formula, system, method, remark, "standard deviation of the complete electron paramagnetic resonance line shape from hyperfine coupling to indium, gallium and hydrogen nuclei [mT]", "root-mean-square width of the entire electron spin resonance spectrum arising from indium, gallium and hydrogen hyperfine interactions (neglecting the nucleus that broadens it most) [mT]", spin-density participation ratio normalised to a cell of about 170 atoms
InGaZnO4 in a low-density amorphous state at 4.75 g/cm³, "O vacancy (charge +1; the missing O was bonded to 2 In, 1 Ga and 1 Zn; nearest metals Ga at 1.9 Å, Zn at 2.4 Å, In at 2.7 Å, In at 2.8 Å and Zn at 3.4 Å)", r²SCAN, not checked against measurements; a learned potential made the glass; this form is never the stable one in HSE06, 279.1, 8.7, 0.043